Simulation summary

bare bixbyite In2O3(111), etch step *OH + *OH → *O + H2O(g) (H2O forming from OH and a neighbouring OH; once the site has reacted with 2 HBr), 1.78 nm² cell; rev-vdW-DF2//r2SCAN+rVV10 (remark: not checked against measurements; the initial surface may have a lower form; the product is barely a minimum); reaction energy (to the adsorbed products, before desorption) 1.34 eV
V_As near the In0.5Ga0.5As/InP(001) interface, with the In0.5Ga0.5As pseudomorphic, distance into In0.5Ga0.5As from interface 2: 9.6 Å, first coordination shell of 2 Ga and 2 In; r2SCAN (remark: one site in one model; not converged with the cell's size; the same calculation in HSE06 missed its lab check); effective correlation energy U (charge 0) -0.06 eV; effective correlation energy U (charge -1) 0.40 eV
silylation channel of the gas-phase PtCl2(CO)2 + Si2Cl6 reaction leading to Pt(SiCl3)Cl(CO)2 + SiCl4; PW6B95-D3(BJ)//ωB97X-D3(BJ) (remark: not checked against measurements); reaction enthalpy at 298 K -118.9 kJ/mol
the reaction Ti(CH3)2Cp2* + H* → Ti(CH3)2(Cp)* + CpH* on Si-terminated TiSi(210) (axes b < c < a); harmonic transition-state theory on RPBE//rev-vdW-DF2 (remark: the path may rise further; only an estimate, as no saddle converged); log10 of the forward rate constant in s⁻¹ (200 °C, per site at unit coverages) -1.8; log10 of the forward rate constant in s⁻¹ (300 °C, per site at unit coverages) 0.8; log10 of the forward rate constant in s⁻¹ (400 °C, per site at unit coverages) 2.7; log10 of the backward rate constant in s⁻¹ (300 °C, per site at unit coverages) 5.3
a-HfO2/1L-WS2 heterostructure, S atom (bonded to 3 W at 2.36 to 2.38 Å; 3.2 Å from the defect's centre; 1.4 Å into the monolayer WS2 from the other interface) at an S vacancy (charge -1; spin moment 1 μB; 1.5 Å into the monolayer WS2 from the interface) in a stack; PBEsol ΔSCF on HSE06+D3(BJ) geometries (remark: atoms' shifts narrowly missed their lab check; one small model of the interface; the mean of any spin-split line); core-level S 2p binding-energy shift (relative to the mean line inside the monolayer WS2 without the defect) -0.59 eV
Co (space group Fm-3m), P in an interstitial position, ferromagnetic state, in equilibrium with 1 bar PH3 and 1 bar H2, in the absence of compound formation; r2SCAN on rescaled RPBE geometries (remark: not checked against measurements; this functional tends to overestimate metals' moments); log10 of the solubility in P atoms per host atom (100 °C) -34.5; log10 of the solubility in P atoms per host atom (400 °C) -18.5; log10 of the solubility in P atoms per host atom (800 °C) -11.0
β-Si3N4(0001) surface with 6.0 F atoms and 6.0 NH groups per nm², etch step (*N)2SiF2 + CHF3(g) → (*N)SiF3 + *N(CHF2) (CHF3 breaking the Si-N back bond; once the site has reacted with 1 HF; the site also has a dative bond to *NH2), simulation box with 1.50 nm² in-plane area; transition-state theory on HSE06-D3(BJ)//r2SCAN+rVV10 (remark: r2SCAN+rVV10 missed its lab check on barriers); log10 of the rate of crossing the barrier in s⁻¹ (from the gas at 1 Torr, per free site, 25 °C) -47.6; log10 of the rate of crossing the barrier in s⁻¹ (from the gas at 1 Torr, per free site, 250 °C) -26.7; log10 of the rate of crossing the barrier in s⁻¹ (from the gas at 1 Torr, per free site, 600 °C) -15.4; log10 of the rate constant of crossing the barrier in s⁻¹ (from the adsorbed state, 25 °C) -39.9; log10 of the rate constant of crossing the barrier in s⁻¹ (from the adsorbed state, 250 °C) -17.9
MoH2Cp2 adsorbed on Mo(111); r2SCAN+rVV10//rev-vdW-DF2 (remark: the same calculation in rev-vdW-DF2 missed its lab check on binding energies; an adsorbate's ring lies on the surface, and has nearly left its metal; some starts fell apart, so it may be short-lived); harmonic free energy of adsorption at 10 Pa (200 °C) -4.56 eV; harmonic free energy of adsorption at 10 Pa (300 °C) -4.28 eV; harmonic free energy of adsorption at 10 Pa (400 °C) -4.01 eV
alpha-Ge, Sb on a lattice site paired with P on a lattice site, net spin moment: 0 μB for charge +2, 1 μB for charge +1; HISS (remark: one charge is never the lowest (negative U); the pair isn't bound at some charges; such barriers missed their lab check, and real ones can be far lower); classical capture barrier from the configuration-coordinate curves (hole capture at charge +1) 0.06 eV
bilayer of GaSe-type Ga2SeTe (Te-Ga-Ga-Se from the bottom) on ZrSe2 in AbC BaaB stacking, stacking listed bottom to top, anions in uppercase, layers strained to a common in-plane lattice constant; optB86b-vdW (remark: not checked against measurements; rough, as the gap is nearly or fully closed); electrostatic potential step (vacuum above minus below) -1.7 mV; interlayer shear mode of rigid layers 10.6 cm-1; interlayer breathing mode of rigid layers 27.1 cm-1
amorphous In-Ga-Zn-O (In:Ga:Zn = 2:1:2), O atom (bonded to 2 In and 2 Zn; 3.80 Å from the defect) at an O vacancy (charge 0; the missing O was bonded to 1 Ga and 3 Zn; nearest metals Zn at 1.2 Å, Ga at 1.9 Å, Zn at 2.3 Å, Zn at 2.6 Å and Zn at 3.6 Å); r2SCAN (remark: not checked against measurements; a learned potential made the glass; with the core hole its sign may differ); initial-state O 1s binding-energy shift (relative to its element's mean in the defect-free film) -0.17 eV; initial-state O 1s binding-energy shift (relative to the same atom without the defect) 0.21 eV
AlN(0001), with three F for every four top Al atoms, surface Al atom (bonded to 3 N, and to Cl of the adsorbate; 1.7 Å below the adsorbate-free surface's top heavy atom; one of 2 alike) beside intact adsorbed TiCl4, coverage 1.00 per nm²; r2SCAN ΔSCF on r2SCAN+rVV10 geometries (remark: its lab check passed, but had no case like this; the slab has an unscreened polarization field; the slab's own field lowers the top's lines by roughly 0.55 eV against the substrate's; a bond of the surface opens); core-level Al 2p3/2 binding-energy shift (relative to the substrate's own line) 0.27 eV; initial-state part of the Al 2p3/2 shift (relative to the substrate's own line) 0.22 eV
cleavage of the Si–N bond of SiF2-NH in cyclic SiF2NH(SiH2NH), a cluster model for silicon nitride, by aqueous HF2⁻, 3 extra explicit H2O, [etchant] = 1 M, associative pathway; ωB97M-V/C-PCM//B3LYP-D4 (remark: this method missed its lab check; in ωB97M-V/SMD it lies below a neighboring minimum, so is no barrier from that side); Gibbs energy of the first transition state relative to the separated reactants (Si-F forms, 25 °C) 31.7 kJ/mol
amorphous In-Ga-Zn-O (In:Ga:Zn = 2:1:3), In atom (with a share of the trapped electrons; neighbours O at 2.07, 2.11, 2.21 and 2.64 Å; nearest metal In at 2.74 Å; 3.52 Å from the defect) at interstitial H (charge -1; as a hydroxyl; nearest metals Zn at 2.4 Å, Zn at 2.5 Å, Ga at 2.5 Å, In at 2.8 Å and Ga at 3.0 Å); LAK on r2SCAN geometries (remark: such values missed their lab check, which had only other elements; a learned potential made the glass; metals trap two of the electrons, and in HSE06 such forms are almost never as stable as charge +1; includes a lasting rearrangement of the glass); quadrupole coupling C_Q of ¹¹⁵In -310 MHz; field-gradient asymmetry η 0.81
Ge dangling bond (backed by three Ge) with added OH near the HfO2/Ge(001) interface, d = 0.4 Å into Ge, interface 1: upper Ge(001)/HfO2; r2SCAN (remark: one site in one model; the site was built around H, so may be tight; a lower structure may be missing; the passivant also bonds to other atoms; includes a wider rearrangement of the stack; not checked against measurements); binding energy (positive if bound) relative to a free OH radical (charge 0 before and after) 3.48 eV; binding energy (positive if bound) relative to a free OH radical (Fermi level at the VBM of Ge) 3.40 eV; binding energy (positive if bound) relative to a free OH radical (Fermi level at mid-gap of Ge) 3.27 eV; binding energy (positive if bound) relative to a free OH radical (Fermi level at the CBM of Ge) 3.13 eV
ZrCl4 adsorbed on bare rutile GeO2(110), coverage 0.93 per nm², intact; r2SCAN+rVV10; deformation energy of the surface 2.04 eV; deformation energy of the adsorbate 3.02 eV; interaction energy of the deformed adsorbate and surface -7.44 eV; nonlocal dispersion term of the adsorption energy -0.67 eV; zero-point energy change on adsorption 0.05 eV; highest harmonic wavenumber of the adsorbate 397 cm-1
hydrolysis of the Si-Si bond in SiF3-SiH2F (a cluster model of silicon) in aqueous solution, +3 explicit H2O, pure H2O, associative; DLPNO-CCSD(T)/CBS//B3LYP-D4 plus ωB97M-V/SMD solvation (remark: this method missed its lab check); Gibbs energy of the reactant complex relative to the separated reactants (25 °C) 8.8 kJ/mol; Gibbs energy of the first transition state relative to the separated reactants (Si-O forms and H transfer, 25 °C) 51.1 kJ/mol; Gibbs energy of the intermediate relative to the separated reactants (adduct, 25 °C) 15.5 kJ/mol; Gibbs energy of the second transition state relative to the separated reactants (Si-Si breaks and 3 H transfers, 25 °C) 96.8 kJ/mol; Gibbs energy of the product complex relative to the separated reactants (25 °C) -104.2 kJ/mol
rock-salt MgO, Fe incorporated on the Mg sublattice, charge 0, spin 2, about C2h symmetry, nucleus: Fe with 6 O at 2.12 to 2.15 Å, part of the defect and with the most spin; PBEsol on HSE06 geometries; net spin on the atom (in its Voronoi cell) 3.530 electrons
Zr2Al2O7 glass, reaction Al-O + H2 → Al-H + H-O of one molecule with one Al-O bond, at one 1.86 Å bond picked for a low transition state, with the attacked Al bonded to 5 O, and the leaving O to 2 Al and 2 Zr at angles of 90°, 132° and 140° to the bond, at the transition state; r2SCAN+rVV10 (remark: a learned potential made the glass); distance from the attacked Al to the leaving O 2.52 Å; distance from the attacked Al to the molecule's attacking H 1.79 Å; distance from the molecule's attacking H to the transferred H 0.81 Å; distance from the leaving O to the transferred H 1.55 Å
Si-I, Co in an interstitial position paired with Zn on a lattice site, lowest-energy configuration for each charge state; HSE06 (remark: the spin is unsure); transition level above valence band (+1/0) 0.09 eV; pressure coefficient of the transition level's height above the valence band (+1/0) -5 meV/GPa; pressure coefficient of the transition level's depth below the conduction band (+1/0) -13 meV/GPa
initially pristine α-Al2O3(1-102) with HF adsorbed at 0.8 nm⁻², periodic surface cell, 1.22 nm² in area; r2SCAN+rVV10; mean Bader charge before the modification (surface Al bonded to 1 F of the added atoms) 2.58 e; mean Bader charge after the modification (surface Al bonded to 1 F of the added atoms) 2.61 e; mean length of the intact back bonds to O before the modification (surface Al bonded to 1 F of the added atoms) 1.870 Å; mean length of the intact back bonds to O after the modification (surface Al bonded to 1 F of the added atoms) 1.999 Å
solid Os(CO)4Cl2, molecular crystal, space group C2/c, 2 formula units per primitive cell; rev-vdW-DF2 (remark: this method missed its lab check on differences between like compounds; this functional's sublimation energies depend on the pseudopotentials); static sublimation energy (no vibrations) 91.0 kJ/mol; sublimation enthalpy at 298 K 85.8 kJ/mol; energy to separate the crystal into unrelaxed molecules 99.4 kJ/mol; energy change of a free molecule on relaxing from its shape in the crystal -8.4 kJ/mol
orthorhombic perovskite O3PbZr (space group Pbam), As incorporated on the O sublattice, at the 4e position, surrounded by 2 zirconium and 2 lead atoms averaging 2.33 Å away; HSE06 (remark: an unsure finite-size correction; the host's gap is unsure; not checked against measurements); transition level above valence band (+7/+5) 1.44 eV; transition level below conduction band (+7/+5) 2.49 eV
product-side complex on the gas-phase ligand-exchange pathway from Hf(CH3)Cl3 + Al(CH3)3 to Hf(CH3)2Cl2 + Al(CH3)2Cl, spin-zero state; ωB97X-D3(BJ); Al-Cl distance (bond that the reaction forms) 2.28 Å; Al-Cl Mayer bond order (bond that the reaction forms) 0.63
single Hf adatom on bare CoSi2(111), ending in a Si-Co-Si trilayer; r2SCAN+rVV10 (remark: this method missed its lab check on barriers); hopping diffusion barrier in the easiest direction 1.757 eV
aqueous cleavage of the Sn-O bond of Sn(OH)3-OZn(OH)(H2O)2 (a cluster model of an oxide of In, Ga, Zn or Sn, such as IGZO or ITO) by water, hydrolysis pathway, in pure water, 3 extra water molecules treated explicitly; PBE0-D3(BJ)/SMD//B3LYP-D4 (remark: this method missed its lab check; includes the metal's uptake of water; the metal may hold too few waters; forms with a further bridge, which can be much lower, were left out); Gibbs energy of the product complex relative to the separated reactants (25 °C) -68.9 kJ/mol
O4SiZr (space group I41/amd), P incorporated on the Si sublattice, charge -2, spin 1/2, about C1 symmetry, nucleus: Zr with 8 O at 2.10 to 2.34 Å, 3.1 Å from the atom with the most spin; PBEsol on HSE06 geometries (remark: this charge is never the stable one); quadrupole coupling eQVzz/h of ⁹¹Zr 33.8 MHz; net spin on the atom (in its Voronoi cell) 0.056 electrons
MoO2BrF + HF → MoO2F2 + HBr (gas-phase protonolysis); r2SCAN-D4//ωB97X-D3(BJ) (remark: the same calculation in ωB97M-V missed its lab check on activation energies); activation enthalpy at 298 K (from separated reactants, singlet path) 25.9 kJ/mol
clean Ir(111) surface, band of the antisymmetric deformation of CH3 bonded to Ir (mixed with the antisymmetric deformation of CH3 bonded to Pt; 2 modes per cell) at the reacting site after the step Pt(MeCp)Me3 → Pt(MeCp)Me2* + Me*, computational cell 1.0 nm² in area; PBEsol (remark: such values missed their lab check in r2SCAN+rVV10; other bonds also changed, which the equation doesn't show; the product may have lower forms); harmonic wavenumber (intensity-weighted mean) 1350 cm-1
AsNb (space group I41md), free-standing (112) slab, 1.13 nm thick,, asymmetric slab of 10 atomic layers, ordered H adlayer (3.2 atoms/nm²) on the Nb-terminated top surface; PBEsol on rescaled r2SCAN geometries (remark: functionals differ widely on its moments); largest atomic magnetic moment 0.00 μB
AlH(CH3)2* dissociation to Al(CH3)2* and H* on the Al/Sc-terminated Al3Sc(111) surface at a preadsorbed Cl coverage of 8.6 nm⁻², slab area 1.16 × 10⁻¹⁴ cm² per cell; optB88-vdW//rev-vdW-DF2 (remark: the same calculation in rev-vdW-DF2 missed its lab check on clean surfaces' barriers; the saddle has no imaginary mode on a rigid slab; the layer rearranges into a higher form than its reference, and a lower one may exist; it binds differently on the clean surface); energy of the transition state less that on the clean surface, both relative to the gas 0.27 eV
BiSbTe3 (space group P2/m), Si incorporated on the Bi sublattice, atomically ordered alloy; r2SCAN+rVV10 with HSE06 band edges (remark: an unsure finite-size correction; spin-orbit coupling matters here, and is left out; a charge may not be stable; this method missed its lab check); transition level above valence band (+1/-1) 0.07 eV; transition level below conduction band (+1/-1) 0.54 eV